Simulation summary

Si(100)-(2×1), with one NH2 and one H on each dimer, and every NH2 on the same side of the row, reaction N-H* + SiH2Cl2 → N-SiH2Cl* + HCl (first ligand exchange), 1.18 nm² cell by RPBE//r2SCAN+rVV10 (remark: not checked against measurements) => adsorption energy of the reactant before it reacts (negative values mean binding) 0.21 eV, net reaction energy including product desorption, from separated reactants to separated products 0.45 eV, reaction energy from separated reactants to separated products, best site found 0.45 eV, reaction energy ΔE, separated reactants → adsorbed products (before desorption) 0.73 eV, desorption energy of the gaseous product -0.27 eV
silanol-terminated SiO<sub>2</sub>(101) in the α-cristobalite structure, α<sub>OH</sub> = 4.9 OH/nm² (single silanols only), reaction O-TaCl4* + SiH4 → O-TaHCl3* + SiH3Cl (ligand swap with a co-reactant; following O-H* + TaCl5 → O-TaCl4* + HCl; the grafted Ta is bonded to one O and one OH of the surface), 1.63 nm² cell by HSE06-D3(BJ)//r2SCAN+rVV10 (remark: not checked against measurements) => adsorption energy of the reactant before it reacts (negative values mean binding) -0.36 eV, net reaction energy including product desorption, from separated reactants to separated products 0.46 eV, reaction energy from separated reactants to separated products, best site found 0.40 eV, reaction energy ΔE, separated reactants → adsorbed products (before desorption) 0.10 eV, desorption energy of the gaseous product 0.36 eV
β-Si<sub>3</sub>N<sub>4</sub>(0001) surface with 6.0 NH<sub>2</sub> and 6.0 NH groups per nm², etch step (*N)2(*NH)Si(NH2) + FNO(g) → (*N)2(*NH)SiF + NH2(NO)(g) (FNO replacing NH2), 1.50 nm² cell by rev-vdW-DF2//r2SCAN+rVV10 (remark: not checked against measurements) => ΔE<sub>ads</sub> before reaction (negative if bound) -0.41 eV, reaction energy ΔE = E(separated products) − E(separated reactants) -1.48 eV, reaction energy before product desorption, relative to the separated reactants -1.94 eV, product desorption energy 0.46 eV
Si<sub>0.5</sub>Ge<sub>0.5</sub>(100)-2×1 with one Cl saturating the dangling bond of each dimer atom, etch step (*Ge)(*Si)GeCl2 + HCl(g) → (*Si)GeCl3 + *GeH (HCl breaking the Ge-Ge back bond; once the site has reacted with 1 Cl2), at the Ge that starts bonded to Cl at 2.18, Cl at 2.27, Si at 2.44 and Ge at 2.52 Å, whose 2.52 Å bond breaks, 1.22 nm² cell by HSE06-D3(BJ)//r2SCAN+rVV10 with a ωB97M-V cluster correction (remark: not checked against measurements; includes the strain of a crowded layer; one random arrangement of the alloy) => ΔE<sub>ads</sub> prior to reaction (< 0 when bound) -0.16 eV, product energy relative to the separated reactants -0.41 eV